DFT results

Zr<sub>3</sub>GeO<sub>8</sub> in I-42m, +2.4% biaxial strain in the (001) plane | rigid-ion Morse (force field) | total energy per atom referenced to zero strain 23.36 meV atom⁻¹ | average in-plane stress (tensile positive) 13.46 GPa
SiO<sub>2</sub> (silica) in Cc, -1.5% uniaxial strain along [100] | PET-OMAD-S (machine-learned potential) | total energy per atom referenced to zero strain 0.586 meV atom⁻¹ | uniaxial tensile stress (negative in compression) -0.567 GPa
CsNaF2 in R-3m, +1.5% biaxial strain in the (0001) plane | revPBE | total energy per atom referenced to zero strain 1.228 meV atom⁻¹ | average in-plane stress (tensile positive) 0.626 GPa
V<sub>5</sub>B<sub>2</sub>Si in I4/mcm, +2% uniaxial strain along [001], other dimensions held | MACE-MPA-0 (machine-learned potential) | total energy per atom referenced to zero strain 5.342 meV atom⁻¹ | uniaxial tensile stress (negative in compression) 7.320 GPa
GeSi<sub>4</sub> in C2/m, +1% uniaxial strain along [010] | Tersoff (force field) | total energy per atom referenced to zero strain 0.917 meV atom⁻¹ | uniaxial tensile stress (negative in compression) 1.429 GPa
hexagonal copper(II) sulfide, +1.2% uniaxial strain along [0001] | MACE-MPA-0 (machine-learned potential) | total energy per atom referenced to zero strain 1.176 meV atom⁻¹ | uniaxial tensile stress (negative in compression) 1.812 GPa
Zn<sub>2</sub>STe in P3m1, +3.38% shear strain between [1-100] and [11-20] | LDA | total energy per atom referenced to zero strain 2.128 meV atom⁻¹ | shearing stress 0.862 GPa
TiV<sub>2</sub> in Fd-3m, +1.5% uniaxial strain along [111], other dimensions held | MEAM (force field) | total energy per atom referenced to zero strain 2.481 meV atom⁻¹ | uniaxial tensile stress (negative in compression) 3.497 GPa
cubic LaAlO3 in Pm-3m, -0.8% uniaxial strain along [111] | SCAN | total energy per atom referenced to zero strain 0.739 meV atom⁻¹ | uniaxial tensile stress (negative in compression) -3.257 GPa
Zr<sub>3</sub>TiO<sub>6</sub>Te<sub>2</sub> in Pm, -0.8% biaxial strain in the (010) plane | PBE | total energy per atom referenced to zero strain 0.874 meV atom⁻¹ | average in-plane stress (tensile positive) -0.727 GPa
Co2CrFe3O8 in R-3m, +0.75% biaxial strain in the (0001) plane | MACE-MPA-0 (machine-learned potential) | total energy per atom referenced to zero strain 1.132 meV atom⁻¹ | average in-plane stress (tensile positive) 2.187 GPa
GeSi<sub>2</sub>O<sub>6</sub> in C2, -1.2% biaxial strain in the (001) plane | PBEsol | total energy per atom referenced to zero strain 0.968 meV atom⁻¹ | average in-plane stress (tensile positive) -0.983 GPa
TaCuS<sub>2</sub> in P6<sub>3</sub>mc, +3% biaxial strain in the (0001) plane | PBE | total energy per atom referenced to zero strain 16.94 meV atom⁻¹ | average in-plane stress (tensile positive) 5.472 GPa
B1 germanium carbide, -1.5% biaxial strain in the (001) plane | PET-OMat-S (machine-learned potential) | total energy per atom referenced to zero strain 5.502 meV atom⁻¹ | average in-plane stress (tensile positive) -5.538 GPa
GaAlAsSb in P3m1, +1.6% uniaxial strain along [0001] | PET-OMAD-S (machine-learned potential) | total energy per atom referenced to zero strain 2.110 meV atom⁻¹ | uniaxial tensile stress (negative in compression) 1.685 GPa
Ba2CaWO6 in I4/m, -1.5% biaxial strain in the (110) plane | vdW-DF | total energy per atom referenced to zero strain 5.240 meV atom⁻¹ | average in-plane stress (tensile positive) -3.691 GPa
SrZrGaSb in Amm2, +1% uniaxial strain along [100] | PBE (remark: doubtful) | total energy per atom referenced to zero strain 0.483 meV atom⁻¹
cubic tungsten trioxide, -2% uniaxial strain along [110] | PBE | total energy per atom referenced to zero strain 4.065 meV atom⁻¹ | uniaxial tensile stress (negative in compression) -4.547 GPa
PtPdAu<sub>2</sub> in P2/m, +1.5% uniaxial strain along [001] | SevenNet-0 (machine-learned potential) | total energy per atom referenced to zero strain 0.785 meV atom⁻¹ | uniaxial tensile stress (negative in compression) 1.009 GPa
Cu2InAlTe4 in I-4, +2.4% uniaxial strain along [110] | r2SCAN+rVV10 (remark: doubtful: it includes the strain energy of another functional's geometry) | total energy per atom referenced to zero strain 1.962 meV atom⁻¹
TaWCo<sub>6</sub> in P-6m2, -3% uniaxial strain along [0001], other dimensions held | PBEsol (remark: doubtful) | total energy per atom referenced to zero strain 18.99 meV atom⁻¹
Ga<sub>5</sub>P<sub>2</sub>As<sub>2</sub>Sb in R3m, +3% biaxial strain in the (0001) plane, other dimensions held | PBE | total energy per atom referenced to zero strain 18.06 meV atom⁻¹ | average in-plane stress (tensile positive) 3.925 GPa
TiTaW6 in Pmmm, +1.6% biaxial strain in the (001) plane | EAM (force field) | total energy per atom referenced to zero strain 10.98 meV atom⁻¹ | average in-plane stress (tensile positive) 6.682 GPa
6H-silicon carbide, +1.5% uniaxial strain along [0001] | Tersoff (force field) | total energy per atom referenced to zero strain 3.793 meV atom⁻¹ | uniaxial tensile stress (negative in compression) 7.768 GPa